Simulation summary

Q: What does DFT-r2SCAN give for ZrTiS4 (P-4m2) (at 4 GPa)?
A: The volume per atom is 18.8 Å³/atom.